DFT-r2SCAN gives the (001) La2MoN4 surface (No. 14) (top layer LaN, then N) a mean in-plane tensile surface stress of 0.5 N/m. DFT-r2SCAN gives the (130) KY2CuS4 surface (No. 63) (top layer half a plane of Cu, then K) a mean in-plane tensile surface stress of 0.9 N/m. DFT-r2SCAN predicts that the (001) surface of SrIrGa (P4/nmm) (ending in Sr over Ga) has a mean in-plane tensile surface stress of 0.5 N/m. DFT-r2SCAN gives the (112) surface of YNi2B2C (I4/mmm) (ending in B over YNi2C) a mean in-plane tensile surface stress of 1.9 N/m. DFT-r2SCAN gives the (11-20) surface of MoAl5 (P6322) (ending in 3 Al over Mo2Al4) a mean in-plane tensile surface stress of 1.2 N/m. r²SCAN+rVV10 predicts that the (110) In5As3S3 surface (No. 25) (top layer half a plane of In, then S) has a mean in-plane tensile surface stress of 0.6 N/m. DFT-r2SCAN predicts that the (101) NdMn2Si2 surface (No. 139) (top layer half a plane of Nd, then Mn) has a mean in-plane tensile surface stress of 0.2 N/m. DFT-r2SCAN gives the (010) Rb2Cu(H2P2O7)2·2H2O surface (No. 2) (top layer half a plane of O, then H) a mean in-plane tensile surface stress of 0.4 N/m.